1. In5NAs3Sb in R3m: PBEsol atomic volume 26.6 Å³ per atom
2. BaSr4Y4 in I4/mmm: vdW-DF-cx mean density of states in a window of roughly ±0.2 eV centred on E_F 1.707 states/eV per atom
3. C4H24Cl2N8NiO8Se4 in P-1: HSE06 net magnetization 0.04 μB/atom
4. ordered HgGeP0.5As1.5 in C2: r2SCAN atomic volume 24.7 Å³ per atom
5. NiPt6Fe in P4/mmm, +3% biaxial strain in the (001) plane: EAM (force field) energy relative to the unstrained structure 17.46 meV/atom, average of the two in-plane principal stresses (tension taken as positive) 6.259 GPa
6. Cu2ScYO4 in P-3m1: SevenNet-l3i5 (machine-learned potential) frequency of the lowest Γ-point optical mode (negative values denote imaginary frequencies) 40.33 1/cm
7. Zr2MnS4 in Fd-3m, spins alternating (001) planes: PBEsol net magnetization 0.00 μB/atom
8. NaAu3HfTe4 in P-43m: rMS-RPBEl E_form -0.49 eV/atom